First-principles data

amorphous InGaZnO4, In atom (bonded to 5 O; 3.60 Å from the defect) at an O vacancy holding two H (charge 0; as two H on metals; the missing O was bonded to 2 In, 1 Ga and 1 Zn; nearest metals Ga at 2.1 Å, In at 2.2 Å, Zn at 2.3 Å, In at 2.5 Å and Zn at 3.2 Å)
functional: HSE06 on r2SCAN geometries
remark: such values missed their lab check, which had only other elements; a learned potential made the glass
¹¹⁵In C_Q: 146 MHz